First-principles data

FeSe (I-4m2) / r²SCAN+rVV10 / formation energy -0.26 eV atom⁻¹; vs experimental value: FeSe (P4/nmm): formation enthalpy = -69 kJ/mol (298 K)
Tl2ThF6 (P-62m) / HSE06 / formation energy -3.22 eV atom⁻¹
SrBeSi2N4 (P-62c) / PBE / formation energy -1.22 eV atom⁻¹
TlBiCdSe3 (R3m) / r²SCAN+rVV10 / formation energy -0.55 eV atom⁻¹
EuBeSbH (P4/nmm) / PBE / formation energy -0.46 eV atom⁻¹
K2MoO4 (C2/m), no spin / PBE / formation energy -2.14 eV atom⁻¹; vs experimental value: K2MoO4 (C2/m): formation enthalpy = -1498.7 kJ/mol (298 K)
K3ZrBBr10 (R3m) / r2SCAN / formation energy -1.50 eV atom⁻¹
ScZn2Sn (P4/mmm) / r2SCAN / formation energy -0.38 eV atom⁻¹